Computed values

- Zn2SnSiO6 (R3, No. 146), +3.6% equibiaxial strain in (11-20): CHGNet 0.3.0+D3(BJ) (machine-learned potential) average volume per atom 10.4 Å³/atom
- Cs2NaIrCl6 (Fm-3m, No. 225), +0.8% [110] uniaxial strain: r2SCAN+D3(BJ) min. optical phonon freq. at Γ (imag. as negative) 53.80 1/cm, one-third of the trace of the high-frequency dielectric tensor 3.120, mean long-wavelength refractive index 1.766
- Ca4Zn4SiGe3 (Imm2): PET-OMat-S (machine-learned potential) ΔE_f -0.51 eV per atom
- Nb2InC (R-3m, No. 166): DFT (PBEsol) average volume per atom 15.6 Å³/atom
- HfN2O6F2 (P-3m1, No. 164): DFT (PBEsol) effective mass of electrons 0.81 m₀
- HfNb2CN2 (Immm), on the lattice of HfZr2CN2: GAM average DOS within approximately ±0.2 eV of the Fermi level 0.301 states/eV per atom
- Mg2CdHgSe4 (Pm, No. 6): DD-RSH-CAM calculated bandgap 2.30 eV
- Co2NiAl3 (C2/m), -1.5% biaxial strain in the (001) plane: hybrid DFT (HSE06) (remark: without LO-TO splitting) ω_max(Γ) 426 1/cm
- Zr2Tl (I4/mmm, No. 139): hybrid DFT (HSE06) (remark: without LO-TO splitting) ω_max(Γ) 208 1/cm
- TaVMoRu (P4mm, No. 99), +0.5% equibiaxial strain in (100): DFT (r2SCAN) (remark: without LO-TO splitting) ω_max(Γ) 308 1/cm
- CTiV (P-3m1), 2 + 2 superlattice: hybrid DFT (HSE06) average DOS within approximately ±0.4 eV of the Fermi level 0.466 states/eV per atom
- Nb2O5 (C2/m, No. 12), +1.6% [100] uniaxial strain: SOGGA11 (remark: doubtful: it relaxed to a cell whose proportions differ from the given one's by over 8%) min. optical phonon freq. at Γ (imag. as negative) 101.1 1/cm, one-third of the trace of the high-frequency dielectric tensor 3.951, mean long-wavelength refractive index 1.988 [experiment: unstrained Nb2O5 (B, C2/c): refractive index 2.64 (at 632.8 nm)]